Simulation summary

PBE run on LiSc₂Ag (Fm3̄m, no. 225) finished: calculated band-gap energy = 0.0 eV
r2SCAN run on GdPdCu₄ (F4̄3m, no. 216) finished: heat of formation = -0.3 eV per atom
r2SCAN run on Sr₂NiRhO₆ (I4/m, no. 87) finished: heat of formation = -1.8 eV per atom
HSEsol run on Cs₂RbI₃ (P3̄m1, no. 164) finished: heat of formation = -1.7 eV per atom